RPBE on rescaled PBEsol geometries run on Pt (Fm-3m), free-standing 0.69 nm thick (110) film, 5 atomic layers finished: N(E_F) = 2.37 states/(eV atom)